Simulation summary

r²SCAN run on amorphous indium zinc oxide with an atomic In:Zn ratio of 5:1, hydroxyl's H at an O vacancy holding two H (charge +2) (remark: such values missed their lab check, which had only other elements; a learned potential made the glass; some sites include a lasting rearrangement of the glass) finished: unsigned quadrupolar coupling C_Q of the ²H nucleus, average of 7 sites = 0.241 MHz, ²H nuclear quadrupole coupling constant C_Q (absolute value, minimum over 7 sites) = 0.153 MHz, magnitude of the ²H NQCC C_Q, highest of 7 sites = 0.298 MHz, 1σ spread in the magnitude of C_Q(²H) across 7 sites = 0.054 MHz
r²SCAN run on amorphous In-Ga-Zn-O (In:Ga:Zn = 2:1:3), hydroxyl's H at interstitial H (charge -1; with two electrons trapped on metals) (remark: such values missed their lab check, which had only other elements; a learned potential made the glass; most sites may ionize in a larger cell; some sites aren't minima in HSE06; most sites include a lasting rearrangement of the glass; most sites are probably less stable than at charge +1) finished: unsigned quadrupolar coupling C_Q of the ²H nucleus, average of 29 sites = 0.216 MHz, ²H nuclear quadrupole coupling constant C_Q (absolute value, minimum over 29 sites) = 0.090 MHz, magnitude of the ²H NQCC C_Q, highest of 29 sites = 0.305 MHz, 1σ spread in the magnitude of C_Q(²H) across 29 sites = 0.059 MHz, ²H nuclear quadrupole coupling constant C_Q for H on O coordinated to 2 In and 1 Zn (mean absolute value, 5 sites) = 0.200 MHz, ²H nuclear quadrupole coupling constant C_Q for H on O coordinated to 1 In and 2 Zn (mean absolute value, 6 sites) = 0.252 MHz
r²SCAN run on reduced-density amorphous InGaZnO4 (ρ = 4.75 g cm⁻³), H on metal at an O vacancy holding one H (charge +1) (remark: such values missed their lab check, which had only other elements; a learned potential made the glass; some sites include a lasting rearrangement of the glass) finished: unsigned quadrupolar coupling C_Q of the ²H nucleus, average of 24 sites = 0.058 MHz, ²H nuclear quadrupole coupling constant C_Q (absolute value, minimum over 24 sites) = 0.028 MHz, magnitude of the ²H NQCC C_Q, highest of 24 sites = 0.082 MHz, 1σ spread in the magnitude of C_Q(²H) across 24 sites = 0.015 MHz
LAK on r2SCAN geometries run on amorphous indium zinc oxide with an atomic In:Zn ratio of 1:3, H on metal at interstitial H (charge -1) (remark: such values missed their lab check, which had only other elements; a learned potential made the glass; some sites may ionize in a larger cell; some sites aren't minima in HSE06; some sites include a lasting rearrangement of the glass; most sites probably have a lower form) finished: mean magnitude of the nuclear quadrupole coupling constant C_Q of ²H over the 15 sites bonded to 2 Zn = 0.056 MHz, mean magnitude of the nuclear quadrupole coupling constant C_Q of ²H over the 3 sites bonded to 3 Zn = 0.061 MHz